Computed values

C3 Ga1 Zr4 [P6$_3$/mmc], dilute Rh dopant by r2SCAN meta-GGA → solution enthalpy ΔH$_{sol}$ of rhodium -0.06 eV, ΔH$_{sol}$(Rh) at saturation 1.16 eV, ΔV per Rh atom -2.0 Å3
Co3N [P6322], dilute Rh solute by r2SCAN meta-GGA → solution enthalpy ΔH$_{sol}$ of rhodium 0.28 eV, ΔH$_{sol}$(Rh) at saturation 0.35 eV, ΔV per Rh atom 4.5 Å3
C2 N1 Ta4 [R$\bar{3}$m], dilute Rh dopant by r2SCAN meta-GGA → solution enthalpy ΔH$_{sol}$ of rhodium 1.38 eV, ΔH$_{sol}$(Rh) at saturation 2.03 eV, ΔV per Rh atom -2.5 Å3
Co5 Fe2 [C2/m], dilute Rh dopant by r2SCAN meta-GGA → solution enthalpy ΔH$_{sol}$ of rhodium 0.08 eV, ΔH$_{sol}$(Rh) at saturation 0.15 eV, ΔV per Rh atom 3.5 Å3
Ga1 Hf2 N1 [P6$_3$/mmc], dilute Rh dopant by r2SCAN meta-GGA → solution enthalpy ΔH$_{sol}$ of rhodium -0.45 eV, ΔH$_{sol}$(Rh) at saturation 0.96 eV, ΔV per Rh atom -0.1 Å3